Simulation summary

Within r²SCAN on r²SCAN+rVV10 geometries, a C atom (in C2H6Si; bonded to 3 H and Si; one of 2 alike) of the adsorbed product of the step O-H* + O-SiMe2(NMe2)* → (O)2SiMe2* + HNMe2 (earlier: SiMe2(NMe2)2 binds at O-H and loses NMe2 as HNMe2) on amorphous SiO₂ surface with OH at an areal density of 4.1 nm⁻² (surface coverage 0.69 nm⁻²) (remark: one small patch, and a learned potential made the glass; the surface is metastable, as it has a lower form; the product may have lower forms) is found to have a Bader atomic charge q(C) in the electronic ground state of -0.81 e, an atoms-in-molecules (AIM) charge on C with the core vacancy present and its charge counted of -1.41 e, a ΔN_Bader of the adsorbate (core-hole state minus ground state, overestimates charge transfer) of 0.11 and a range (max − min) of C 1s shifts over like atoms in the initial-state approximation of 0.22 eV.

amorphous InGaZnO₄ with one O atom replaced by N (O site with Zn–O = 1.97 Å and In–O = 2.06, 2.20, 2.21 Å before defect formation) was studied in HSE06 (relaxed in HSE06) (remark: a learned potential made the glass; not checked against measurements, and a related check on crystals missed; the RPA puts such levels lower in energy; one site in one model), where its (-/+) defect level below the bottom of the conduction band equals 1.45 eV.

Within r²SCAN+rVV10, the reaction O-H* + HfCp(OMe)3 → O-Hf(OMe)3* + CpH (HfCp(OMe)3 = (cyclopentadienyl)trimethoxohafnium) at a full inhibitor layer of bis(dimethylamino)dimethylsilane (bound by SiMe2(NMe2)2 + H* → SiC4H12N* + C2H7N; 1.7 per nm²), less one molecule per cell, on a-HfO₂ slab with 6.7 surface OH per nm² (lateral cell area: 1.19 nm²) (remark: one patch of a glass that a learned potential made) is found to have a H–C distance between the reacting atoms in the transition state of 1.34 Å, a Hf–O distance between the reacting atoms in the transition state of 2.08 Å, an O–H distance between the reacting atoms in the transition state of 1.33 Å, a transition-state Hf···C separation, minimum of 5 reacting pairs of 2.62 Å and a reacting hafnium–carbon distance at the transition state, longest of 5 of 3.83 Å.